Computed values

Ag contact on Si(110) with 3 monolayers of ZnS in between / LDA / electron injection barrier 1.01 eV / work of separation per unit area 1.54 J m-2
GaN: GaN with 2 C and 1 Si added, and 1 Ga and 1 N removed, in charge state +2, structure 9b0b93 / PBEsol / energy change from the start -0.64 eV